The silicon–calcium complex (SiGa–CaGa) in beta-gallium oxide (C2/m, monoclinic) (charge 0, at a 6-fold site of Ga and a 4-fold site of Ga, C1 symmetry, local vibrational mode: the 2nd highest of 4) was studied in r2SCAN, where its share of the mode's kinetic energy (on an O 1.65 Å from the defect's Si) equals 0.40, its share of the mode's kinetic energy (on the defect's Si) equals 0.36 and its share of the mode's kinetic energy (on an O 1.66 Å from the defect's Si) equals 0.12. The titanium–carbon complex (TiSi–CSi) in 4H-silicon carbide (4H polytype, charge -1, C1 symmetry, local vibrational mode: the 3rd highest of 5, in a phonon gap) was studied in r2SCAN (remark: less sure, as it changed much in a smaller cell), where its share of the mode's kinetic energy (on a C 1.69 Å from the defect's C) equals 0.15, its share of the mode's kinetic energy (on a C 1.70 Å from the defect's C) equals 0.15, its share of the mode's kinetic energy (on a C 1.60 Å from the defect's C) equals 0.13, its share of the mode's kinetic energy (on the defect's C) equals 0.11, its share of the mode's kinetic energy (on a nearby C, the higher in share of 2 such) equals 0.10 and its share of the mode's kinetic energy (on a C 1.66 Å from the defect's C) equals 0.04. P on In's site next to a vacancy of In in zinc-blende InP (F-43m) (charge -1, Cs symmetry, local vibrational mode: the 7th highest of 10 found about its light atoms, mostly of atoms other than the defect's P, in a phonon gap) was studied in r2SCAN (remark: further local modes may be missing), where its share of the mode's kinetic energy (on a P 2.19 Å from the defect's P) equals 0.33, its share of the mode's kinetic energy (on a P 2.29 Å from the defect's P, the higher in share of 2 such) equals 0.16, its share of the mode's kinetic energy (on a P 2.29 Å from the defect's P, the lower in share of 2 such) equals 0.14, its share of the mode's kinetic energy (on a P 2.28 Å from the defect's P) equals 0.09 and its share of the mode's kinetic energy (on a nearby P) equals 0.04. Within r2SCAN, the hydrogen–sodium complex (H(i)–Na(Cu)) in cuprite cuprous oxide (charge +1, C1 symmetry, local vibrational mode: the 5th highest of 6, mostly of atoms other than the defect's H, in a phonon gap) (remark: the structure may be metastable in r2SCAN) is found to have a share of the mode's kinetic energy (on an O 0.98 Å from the defect's H) of 0.69, a share of the mode's kinetic energy (on a nearby Cu) of 0.07, a share of the mode's kinetic energy (on the defect's H) of 0.05 and a share of the mode's kinetic energy (on a Na 2.22 Å from the defect's H) of 0.03.